Compound  Symmetry  System  Theory  Remark  Result
Ir10CoNi  I4/mmm, #139  -  DFT-r2SCAN  -  density 20.60 g/cm³; mean distance to the nearest neighbour 2.654 Å; lattice constant a 3.832 Å; lattice constant c 22.39 Å; mean distance from Ni to its 12 nearest neighbours 2.639 Å; mean distance from Co to its 12 nearest neighbours 2.639 Å
MgCu2SnTe4  I-42m  -  PET-OMAD-S (machine-learned potential)  -  bulk modulus 46 GPa
K6F4BrCl  C2/m, #12  -  HSE06+BSE  -  binding energy of the lowest direct exciton 1.362 eV; energy of the lowest bright exciton 4.889 eV; refractive index at 589 nm with excitons 1.591
BaPt3  R-3m, #166  -4.5% [11-20] uniaxial strain, lateral dimensions fixed  DFT-r2SCAN  -  lowest optical phonon at the zone centre (negative if imaginary) 36.88 cm⁻¹
RbNa2H2F  I4/mmm, #139  -  DFT-HSE06  without LO-TO splitting  highest zone-center phonon frequency 963 cm⁻¹
In2Ga3As3Sb2  R3m, #160  -  PBEsol+D3(BJ)  -  computed band gap 0.00 eV
LaGa6Si  P4/mmm, #123  -  PET-MAD-S 1.6 (machine-learned potential)  -  elastic constant C44 39.89 GPa; Poisson's ratio (Hill average) 0.332; longitudinal speed of sound in a polycrystal 4.187 km/s; transverse speed of sound in a polycrystal 2.100 km/s; elastic Debye temperature 260.5 K
In4PAsSb2  Amm2  -  AM05  -  computed band gap 0.00 eV